We ran ωB97M-V/SMD//B3LYP-D4 with no outer waters on [Bi(NH3)(OH)(H2O)5]²⁺(aq) (distorted pentagonal bipyramidal, singlet) and found that its Bi-NH3 bond order (Wiberg) is 0.42, its WBI of the Bi–O(hydroxide) bond is 0.71, its smallest Wiberg bond order among the Bi–OH2 bonds is 0.08 and its highest WBI among the Bi–H2O bonds is 0.25.